GGA-PBEsol run on Hf₃Ba₂O₈ [C2/m], (110) surface, film 11.4 angstroms in thickness finished: electron affinity = 1.5 eV
r²SCAN+D3(BJ) run on delafossite cuprous aluminate [R-3m], (11-20) surface, film 10.0 angstroms in thickness finished: valence band maximum below the vacuum level = 4.6 eV
MACE-MPA-0 (machine-learned potential) run on orthorhombic perovskite potassium niobate, zirconium dopant on a niobium site, 1-in-8 replacement finished: ΔE_sub = -0.5 eV
r2SCAN meta-GGA run on RuCrNb₂N₂ [P4mm], neutral ruthenium-on-chromium antisite defect, cell size N_atoms = 24 finished: mean density of states in a window of roughly ±0.4 eV centred on EF = 0.625 states/eV per atom
HSE06 hybrid DFT run on Ru₆ScP₄ [P-6m2], neutral hydrogen at an interstitial site, cell size N_atoms = 33 finished: mean density of states in a window of roughly ±0.4 eV centred on EF = 0.275 states/eV per atom
r²SCAN+rVV10 run on Ru₃Cr [P6₃/mmc] finished: calculated electronic band gap = 0.0 eV
PET-MAD-S 1.6 (machine-learned potential) run on NbZr₄N₄ [I4/m] finished: compression modulus = 208 GPa
HSE06 hybrid DFT run on Au3In5Sn, (010) film, about 14 Å thick ({110} on the underlying cubic axes) finished: mean density of states in a window of roughly ±0.2 eV centred on EF = 0.356 states/eV per atom
r²SCANh run on FeLaBa₂O₆ [Fm-3m], potassium dopant on a barium site, 1-in-8 replacement (remark: not the ground state) finished: calculated widest gap in the density of states around EF = 1.839 eV, calculated electronic gap between occupied and empty levels = 0.000 eV, total spin magnetic moment of the cell = 13 Bohr magnetons, maximum local spin moment = 2.667 Bohr magnetons
GAM run on ScY₇Si₈ [Pmm2], intermediate pair configuration finished: mean density of states in a window of roughly ±0.4 eV centred on EF = 0.521 states/eV per atom
r2SCAN meta-GGA run on V₅TaC₄ [C2/m], (100) surface, film 18.4 angstroms in thickness finished: mean density of states in a window of roughly ±0.2 eV centred on EF = 0.704 states/eV per atom
GGA-PBEsol run on Cu₄Ni₂Y, (101)-oriented film, ca. 8 Å thick, in the ordered crystal's own setting, outermost Cu sites occupied by Pd finished: average distance from each atom to its closest neighbor = 2.431 Å, thickness between the outermost atoms = 6.232 Å, separation between a replacement atom and the closest atom in the rest of the thin film = 2.484 Å
DFT-LDA run on ZrMn₂Ge₂ [I4/mmm], (100) surface, film 7.5 angstroms in thickness finished: mean density of states in a window of roughly ±0.2 eV centred on EF = 1.063 states/eV per atom, electron spin polarization in an energy window around EF = -16.51 %, maximum local spin moment = 4.018 Bohr magnetons
GGA-PBEsol run on GeS, N substituting for S in a sheet, 6.25% N (remark: doubtful: a missing or small moment may come from starting with too little spin, or none) finished: mean density of states in a window of roughly ±0.4 eV centred on EF = 0.153 states/eV per atom
HSE06 hybrid DFT run on Pt₂Ni₃Rh₃Ag [Cm] finished: net spin moment = 0.8 μB per atom
HSE06 hybrid DFT run on CaNb2Ru3 [P4/mmm], Ir substituting for Ru (14-fold site), 1 in 12 finished: ΔE_sub = 0.2 eV
r²SCAN+D3(BJ) run on platinum disulfide [R-3m], free-standing 2D crystal, 2-layer stack finished: electron affinity = 4.7 eV
HSE06 hybrid DFT run on InB₃P₂As₂ [Amm2], cadmium dopant on an indium site, 25% Cd substitution finished: mean density of states in a window of roughly ±0.4 eV centred on EF = 0.069 states/eV per atom
r2SCAN meta-GGA run on HgSb2SeSCl2 [Cm] (remark: doubtful: the cell and its end members may not have kept one structure) finished: formation energy referenced to the C2/m phases of HgSb₂Se₂Cl₂ and HgSb₂S₂Cl₂ = 1.783 meV atom⁻¹
r²SCAN+rVV10 run on Cs2MnSe2 [Ibam], P substituting for Se, 1 in 12 (remark: not the ground state) finished: calculated widest gap in the density of states around EF = 1.198 eV, calculated electronic gap between occupied and empty levels = 0.323 eV
r2SCAN meta-GGA run on Mn₅Ge, (100)-oriented film, around 7 Å in thickness finished: mean density of states in a window of roughly ±0.2 eV centred on EF = 1.014 states/eV per atom, electron spin polarization in an energy window around EF = -17.96 %, maximum local spin moment = 3.848 Bohr magnetons
HSE06 hybrid DFT run on AlGa₃P₂Sb₂ [R3m], (11-20) surface, film 8.2 angstroms in thickness finished: electron affinity = 3.8 eV
r²SCAN+rVV10 run on AlCu₄Y₂Ge₃ [C222] finished: mean density of states in a window of roughly ±0.4 eV centred on EF = 0.296 states/eV per atom
GGA-PBEsol run on BeCd3Te4 [I-42m], (100) surface, 12.5 Å film finished: E_surf = 0.7 J/m²